At the r²SCAN level, Ti2VS4 (C2/m) shows a Vzz(Ti) of -3.21 ×10²¹ V/m², an EFG asymmetry parameter η at the Ti site of 0.33, an absolute value of the nuclear quadrupole coupling constant of titanium of 19.2 MHz, a highest zero-field quadrupole resonance frequency of the Ti nuclei of 4.07 MHz, a Vzz(V) of 1.02 ×10²¹ V/m² and an EFG asymmetry parameter η at the V site of 0.81. According to r²SCAN, monoclinic InSr2SbO6 (C2/m) has a Vzz(Sr) of -4.40 ×10²¹ V/m², an EFG asymmetry parameter η at the Sr site of 0.50, an absolute value of the nuclear quadrupole coupling constant of strontium of 32.5 MHz, a highest zero-field quadrupole resonance frequency of the Sr nuclei of 5.30 MHz, a Vzz(In) of 1.05 ×10²¹ V/m² and an EFG asymmetry parameter η at the In site of 0.96. According to r²SCAN, orthorhombic InCuPd14 (Amm2) has a Vzz(Cu) of 3.00 ×10²¹ V/m², an EFG asymmetry parameter η at the Cu site of 0.12, an absolute value of the nuclear quadrupole coupling constant of copper of 16.0 MHz, a highest zero-field quadrupole resonance frequency of the Cu nuclei of 8.01 MHz, a Vzz(In) of 3.60 ×10²¹ V/m² and an EFG asymmetry parameter η at the In site of 0.58. At the r²SCAN level, hexagonal Pd2Ni6LaCaB2 (P6/mmm) shows a Vzz(Pd) of -10.4 ×10²¹ V/m², an EFG asymmetry parameter η at the Pd site of 0.00, an absolute value of the nuclear quadrupole coupling constant of palladium of 167 MHz, a highest zero-field quadrupole resonance frequency of the Pd nuclei of 50.0 MHz, a Vzz(B) of -0.52 ×10²¹ V/m² and an EFG asymmetry parameter η at the B site of 0.00. According to r²SCAN, hexagonal Zn3Rh9Y3Si2 (P-62m) has a Vzz(Y) of 4.76 ×10²¹ V/m², an EFG asymmetry parameter η at the Y site of 0.36, a Vzz(Zn) of -1.14 ×10²¹ V/m², an EFG asymmetry parameter η at the Zn site of 0.57, an absolute value of the nuclear quadrupole coupling constant of zinc of 3.37 MHz and a highest zero-field quadrupole resonance frequency of the Zn nuclei of 0.958 MHz. At the r²SCAN level, tetragonal Zn2SrSi2 (P4/nmm) shows a Vzz(Sr) of 2.31 ×10²¹ V/m², an EFG asymmetry parameter η at the Sr site of 0.00, an absolute value of the nuclear quadrupole coupling constant of strontium of 17.1 MHz and a highest zero-field quadrupole resonance frequency of the Sr nuclei of 2.84 MHz. According to r²SCAN, CaPd2F11 (I4/mcm) has a Vzz(Ca) of 1.20 ×10²¹ V/m², an EFG asymmetry parameter η at the Ca site of 0.00, an absolute value of the nuclear quadrupole coupling constant of calcium of 1.19 MHz and a highest zero-field quadrupole resonance frequency of the Ca nuclei of 0.255 MHz. At the r2SCAN+U level, rhombohedral PuSrCl6 (R-3) shows a Vzz(Sr) of -0.45 ×10²¹ V/m², an EFG asymmetry parameter η at the Sr site of 0.00, an absolute value of the nuclear quadrupole coupling constant of strontium of 3.34 MHz, a highest zero-field quadrupole resonance frequency of the Sr nuclei of 0.557 MHz, a Vzz(Cl) of 6.51 ×10²¹ V/m² and an EFG asymmetry parameter η at the Cl site of 0.24.